First-principles data

Crystal; Case; Theory; Remark; Energy with respect to surface-adsorbed O [eV]
subsurface interstitial O under the Sc-terminated ScSi(010) surface; axes c < a < b, the most weakly bound atom of an adsorbed layer of 10.3 O atoms/nm² (6 per cell), with the others left on the surface, most stable site 2.15 to 4.3 Å deep; r²SCAN+rVV10 on rescaled rev-vdW-DF2 geometries; "the same calculation in rev-vdW-DF2 missed its lab check on pure metals; a whole plane shifted sideways, so it may depend on the slab's size; reference state: metastable, as a structure with a displaced host atom lies lower"; 0.49
O occupying a subsurface interstitial site under ferromagnetic Ni(111); the most weakly bound atom of an adsorbed layer of 4.2 O atoms/nm² (2 per cell), with the others left on the surface, most stable site up to 2.15 Å deep; rev-vdW-DF2; this method missed its lab check on pure metals; 2.43
subsurface O_i at the Si/Ti-terminated C54-TiSi₂(131) surface; axes a < b < c, the most weakly bound atom of an adsorbed layer of 9.5 O atoms/nm² (7 per cell), with the others left on the surface, most stable site up to 2.15 Å deep; RPBE on rescaled rev-vdW-DF2 geometries; the same calculation in rev-vdW-DF2 missed its lab check on pure metals; 0.47
subsurface O interstitial at the Al-terminated RuAl(100) surface; the most weakly bound atom of an adsorbed layer of 9.8 O atoms/nm² (7 per cell), with the others left on the surface, most stable site up to 2.15 Å deep; BEEF-vdW on rescaled rev-vdW-DF2 geometries; "the same calculation in rev-vdW-DF2 missed its lab check on pure metals; the layer reconstructs the surface, and other reconstructions may be lower; metastable, as a structure with a displaced host atom lies lower"; 1.07
interstitial O atom beneath the W(110) surface; the most weakly bound atom of an adsorbed layer of 10.5 O atoms/nm² (6 per cell), with the others left on the surface, most stable site up to 2.15 Å deep; r²SCAN+rVV10 on rescaled rev-vdW-DF2 geometries; the same calculation in rev-vdW-DF2 missed its lab check on pure metals; 3.90
O in a subsurface interstice of the Mo/Si-terminated tetragonal MoSi₂(110) slab; the most weakly bound atom of an adsorbed layer of 5.6 O atoms/nm² (3 per cell), with the others left on the surface, most stable site 2.15 to 4.3 Å deep; rev-vdW-DF2; this method missed its lab check on pure metals; 3.60
subsurface interstitial O under the Ir(111) surface; the most weakly bound atom of an adsorbed layer of 15.5 O atoms/nm² (9 per cell), with the others left on the surface, most stable site 2.15 to 4.3 Å deep; BEEF-vdW on rescaled rev-vdW-DF2 geometries; "the same calculation in rev-vdW-DF2 missed its lab check on pure metals; reference state: metastable, as a structure with a displaced host atom lies lower"; 2.02